Calculated properties

Calculations on YSc$_3$C$_2$Te$_2$ in P3m1 with r²SCAN yield an elastic constant (C11) of 174 GPa, an elastic constant (C12) of 60.4 GPa, an elastic constant (C13) of 63.4 GPa, an elastic constant (C33) of 198 GPa, an elastic constant (C44) of 73.2 GPa and an elastic constant (C14) of -4.2 GPa.
With r2SCAN shifted to the HSE06 gap, we obtain for InGaF6 in P-31c a refractive index at long wavelengths of 1.48, an electronic permittivity of 2.18, a refractive index at 589 nm of 1.49, a birefringence at long wavelengths of 0.005, a birefringence at 589 nm of 0.005 and a Abbe number of 85.
With r2SCAN+rVV10, we obtain for TlPuGe2Br8 in P-1 a sizes of spin moments (with spin-orbit coupling, Pu) of 4.64 μB and a net spin moment (with spin-orbit coupling) of 4.86 μB per formula unit.
With r2SCAN+rVV10, we obtain for CoS$_6$F$_2$ in P-1 an elastic constant (C44) of 21.7 GPa, an elastic constant (C55) of 9.2 GPa, an elastic constant (C66) of 11.1 GPa, an elastic constant (C14) of 4.1 GPa, an elastic constant (C15) of -7.1 GPa and an elastic constant (C16) of -1.5 GPa.
With r2SCAN+rVV10, we obtain for Ag$_3$VSeS$_3$ in R3m a bulk over shear modulus of 2.98, a longitudinal sound speed of 2.95 km/s, a transverse sound speed of 1.42 km/s, a mean sound speed of 1.60 km/s, a Debye temperature of 160 K and a minimum lattice thermal conductivity of 0.36 W/(m K).
Calculations on intermetallic Ca$_2$PdPt in P4/mmm with r²SCAN yield a nearest neighbours (Ca–Pd) of 3.01 Å and a nearest neighbours (Ca–Pt) of 3.01 Å.
Calculations on Rb3AuTe2 in R-3c with r2SCAN+rVV10 yield an electron density of states mass of 0.42 m_e, an effective density of conduction states at 300 K of 6.9e+18 per cm³, a distance to the next conduction band of 0.65 eV, a hole mass of 7.8 m_e, a hole density of states mass of 15 m_e and an effective density of valence states at 300 K of 1.4e+21 per cm³.
Calculations on AlGeTe$_3$ in P-31m with r2SCAN+rVV10 yield an electron density of states mass of 0.74 m_e, an effective density of conduction states at 300 K of 1.6e+19 per cm³, a distance to the next conduction band of 0.05 eV, a hole mass of 0.52 m_e, a hole density of states mass of 4.6 m_e and an effective density of valence states at 300 K of 2.5e+20 per cm³.
With r²SCAN, we obtain for Sc6Rh5Ir in Cmmm a states at Fermi level with spin-orbit coupling of 0.26 per eV per atom and a cohesive energy with spin-orbit coupling of 5.81 eV/atom.
With r2SCAN+rVV10, we obtain for Ba$_3$B$_2$S$_6$ in C2/m an electrons per atom (filled shells, Ba 5p) of 6.0, a band centre from the valence band top (filled shells, Ba 5p) of -12.28 eV, an electrons per atom (filled shells, B 2p) of 2.3, an electrons per atom (filled shells, S 3p) of 4.9 and a band centre from the valence band top (filled shells, S 3p) of -2.13 eV.
With r2SCAN+rVV10, we obtain for C$_{12}$H$_{12}$O$_3$SeW in P-1 a mean Bader charge (W) of 1.64 e, a mean Bader charge (H) of 0.07 e, a mean Bader charge (C) of 0.11 e, a mean Bader charge (O) of -1.20 e and a mean Bader charge (Se) of -0.25 e.
With r²SCAN, we obtain for intermetallic Sc$_7$Zr$_5$ in Cm a states at the Fermi level of 1.16 per eV per atom.